DFT results

DFT-PBEsol predicts that Na4K4Si3GeAs8 [C2, no. 5] (remark: doubtful) has a hole mass (harmonic mean over directions) of 1.317 m_e. r2SCAN+rVV10 gives MgAgLiC2O6 [P1, no. 1] (remark: doubtful) a hole mass (harmonic mean over directions) of 3.739 m_e. DFT-r2SCAN predicts that Sn2SiGeO8 [Immm, no. 71] has a hole mass (harmonic mean over directions) of 1.429 m_e. DFT-r2SCAN gives Pb4S2SeTe [C2/m, no. 12] (remark: doubtful) a hole mass (harmonic mean over directions) of 0.144 m_e. DFT-PBE predicts that AlGaCu2O4 [Pnnm, no. 58] (remark: doubtful) has a hole mass (harmonic mean over directions) of 4.224 m_e. DFT (LDA) gives a sheet of B6C3Se2S a hole mass (harmonic mean over directions) of 0.334 m_e. WC predicts that WMoBa2O8 [I-4, no. 82] (remark: doubtful) has a hole mass (harmonic mean over directions) of 3.528 m_e. DFT-PBE predicts that GaB3As4 [P-43m, no. 215] has a hole mass (harmonic mean over directions) of 0.198 m_e. DFT-r2SCAN predicts that BaH2GeO4 [I-42d, no. 122] (remark: doubtful) has a hole mass (harmonic mean over directions) of 4.633 m_e. mBJ predicts that B6N3As2P [P31m, no. 157] has a hole mass (harmonic mean over directions) of 0.327 m_e. DFT-PBE gives AgLiS [I4/mmm, no. 139] a hole mass (harmonic mean over directions) of 1.336 m_e, a shear modulus (Hill average) of 6.26 GPa, a Young's modulus (Hill average) of 17.60 GPa, an elastic constant C11 of 44.22 GPa, an elastic constant C12 of 42.13 GPa and an elastic constant C13 of 15.95 GPa. WC predicts that Ca3BaF4Cl4 [I4mm, no. 107] (remark: doubtful) has a hole mass (harmonic mean over directions) of 1.317 m_e. DFT-PBE gives Al2AsSb [P3m1, no. 156] (remark: doubtful: the gap is so narrow that the bands may be inverted) a hole mass (harmonic mean over directions) of 0.201 m_e. DFT-PBEsol predicts that Al2InScO6 [Cm, no. 8] (remark: doubtful) has a hole mass (harmonic mean over directions) of 3.468 m_e. rev-vdW-DF2 gives a 2D sheet of boron nitride (BN) [P-6m2, no. 187] (2 layers) a hole mass (harmonic mean over directions) of 1.309 m_e. DFT (LDA) gives Ga3AlSb4 [Amm2] (remark: doubtful: the gap is so narrow that the bands may be inverted) a hole mass (harmonic mean over directions) of 0.048 m_e.